DFT results

According to r²SCAN, MoNbB4 (Pmmm) (remark: doubtful: it includes the strain energy of another functional's geometry) has a formation energy of -0.51 eV atom⁻¹.
At the r²SCAN level, Zr3As (P6_3/mmc) shows a formation energy of -0.44 eV atom⁻¹.
According to PET-OMAD-S (machine-learned potential), Ga2NAs (P-4m2) has a formation energy of -0.17 eV atom⁻¹.
According to GGA-PBE, Ga3PAs2 (P3m1) has a formation energy of -0.37 eV atom⁻¹.